## bare (0001) face of ruthenium, bis(ethylcyclopentadienyl)ruthenium adsorbed on a full inhibitor layer of CF3C2H4SH (bound by CF3C2H4SH → C3H4SF3* + ½ H2; 5.7 per nm²), less one molecule per cell,, supercell area of 1.57 nm²
transition-state theory on r2SCAN+rVV10 results
remark: not checked against measurements; the reference layer relaxed to a lower form; with estimated vibrations
Arrhenius activation energy of molecular desorption (250 °C): 0.67 eV
log10 of the prefactor of molecular desorption in s⁻¹ (250 °C): 18.2
log10 of the rate constant of molecular desorption in s⁻¹ (150 °C): 10.2
log10 of the rate constant of molecular desorption in s⁻¹ (250 °C): 11.7
log10 of the rate constant of molecular desorption in s⁻¹ (350 °C): 12.8

## pristine TiN(100), tricarbonyl(trimethylenemethane)ruthenium adsorbed on a full inhibitor layer of pentanenitrile (bound by BuCN → C5H8N* + ½ H2; 2.8 per nm²), supercell area of 1.78 nm²
transition-state theory on r2SCAN+rVV10 results
remark: not checked against measurements; its electronic state is in doubt; with estimated vibrations
Arrhenius activation energy of molecular desorption (250 °C): 0.89 eV
log10 of the prefactor of molecular desorption in s⁻¹ (250 °C): 19.3
log10 of the rate constant of molecular desorption in s⁻¹ (150 °C): 8.7
log10 of the rate constant of molecular desorption in s⁻¹ (250 °C): 10.7
log10 of the rate constant of molecular desorption in s⁻¹ (350 °C): 12.1

## dehydrated amorphous SiO2 with 1.4 free OH groups per nm² and strained, exposed Si atoms, bis(cyclopentadienyl)ruthenium adsorbed, supercell area of 1.45 nm²
transition-state theory on r2SCAN+rVV10 results
remark: not checked against measurements; one patch of a glass that a learned potential made; the slab has a lower form
Arrhenius activation energy of molecular desorption (250 °C): 0.72 eV
log10 of the prefactor of molecular desorption in s⁻¹ (250 °C): 16.3
log10 of the rate constant of molecular desorption in s⁻¹ (150 °C): 7.7
log10 of the rate constant of molecular desorption in s⁻¹ (250 °C): 9.4
log10 of the rate constant of molecular desorption in s⁻¹ (350 °C): 10.5
log10 of the rate constant of molecular desorption in s⁻¹ (450 °C): 11.2

## amorphous HfO2 with 6.7 OH/nm², octylphosphonic acid adsorbed, supercell area of 2.39 nm²
transition-state theory on r2SCAN+rVV10 results
remark: not checked against measurements; one patch of a glass that a learned potential made
Arrhenius activation energy of molecular desorption (250 °C): 2.36 eV
log10 of the prefactor of molecular desorption in s⁻¹ (250 °C): 22.2
log10 of the rate constant of molecular desorption in s⁻¹ (150 °C): -5.9
log10 of the rate constant of molecular desorption in s⁻¹ (250 °C): -0.5
log10 of the rate constant of molecular desorption in s⁻¹ (350 °C): 3.1
log10 of the rate constant of molecular desorption in s⁻¹ (450 °C): 5.7